## InZr3N [No. 63], wavelength: 633, thickness: 10
PBEsol, for the best-conducting or the mean polarisation results
remark: above a zero of ε1 at 1.33 eV that is too damped to count
energy of the lowest plasmon for the best-conducting or the mean polarisation: 15.15 eV

## ZnLiNaTe2 [No. 156]
r2SCAN+rVV10 results
formation energy: -0.90 eV per atom

## ScGeAsS2 [Pmn21]
HSE06 results
calculated band gap: 1.92 eV

## cesium selenocyanate [No. 129], gap: HSE06
the Bethe-Salpeter equation (on r2SCAN's bands) results
binding energy of the lowest singlet exciton by the Bethe-Salpeter equation: 1.849 eV
height of the first bright exciton above the lowest singlet: 1089 meV
height of the lowest singlet exciton above the lowest triplet: 628.7 meV

## Sc4CS3 [No. 166]
r2SCAN results
magnetic moment: 0.00 μB per atom

## GaCaBr3 [No. 148]
the Bethe-Salpeter equation (on r2SCAN's bands) results
binding energy of the lowest singlet exciton by the Bethe-Salpeter equation: 0.567 eV
separation of the lowest singlet from the first that isn't dark: 26 meV
height of the lowest singlet exciton above the lowest triplet: 582.1 meV

## Hg2RbAsBr2 [No. 115]
r2SCAN, without spin-orbit coupling, averaged at 300 K results
mean hole mass: 0.42 mₑ

## AuRbP [No. 64]
r2SCAN+rVV10 results
formation energy: -0.54 eV per atom

## TaNaO2 [No. 194]
HSE06 results
calculated band gap: 2.31 eV

## ZnGa2ZrN4 [R3m]
r2SCAN+rVV10 results
lowest optical vibration at Γ: 80 cm⁻¹
highest vibration at Γ, with the longitudinal shift: 774 cm⁻¹
mean frequency of the polar vibrations: 227 cm⁻¹

## CrSeCl [Pmma]
r2SCAN+rVV10, averaged at 300 K results
mean hole mass: 0.26 mₑ

## marcasite-type nickel diarsenide
r2SCAN+rVV10 results
density: 7.17 g/cm³
energy above competing phases: -60 meV/atom
cohesive energy: 3.98 eV/atom
states at Fermi level: 0.38 per eV per atom
lab value: density 7.088 g/cm³ (marcasite, 298 K)